Calculated properties

clean cobalt (0001) surface, MoO2Cl2 adsorbed on a full inhibitor layer of butanal (bound by butanal → C4H7O* + ½ H2; 6.1 per nm²), less one molecule per cell,, 1.47 nm² supercell by r2SCAN+rVV10 (remark: it binds more strongly between the inhibitors; the reference layer relaxed to a lower form) -> shortest distance from the molecule's Mo to an inhibitor's H 3.07 Å, h(Mo) of the precursor above the uppermost heavy atom of the unperturbed layer 2.8 Å, net charge of the adsorbed molecule by Bader charge analysis -0.26 e
clean platinum (111) surface, MoO2Cl2 adsorbed on a full inhibitor layer of acetic acid (bound by AcOH → C2H3O2* + ½ H2; 7.2 per nm²), less one molecule per cell,, 1.67 nm² supercell by r2SCAN+rVV10 -> shortest distance from the molecule's Mo to an inhibitor's H 3.14 Å, h(Mo) of the precursor above the uppermost heavy atom of the unperturbed layer 1.8 Å, net charge of the adsorbed molecule by Bader charge analysis -0.27 e
bare TiN(100) slab, MoCl5 adsorbed on a full inhibitor layer of butylsilane (bound by SiH3(nBu) → SiC4H11* + ½ H2; 5.6 per nm²), 1.78 nm² supercell by r2SCAN+rVV10 -> shortest distance from the molecule's Mo to an inhibitor's H 2.99 Å, h(Mo) of the precursor above the uppermost heavy atom of the unperturbed layer 3.2 Å, net charge of the adsorbed molecule by Bader charge analysis -0.40 e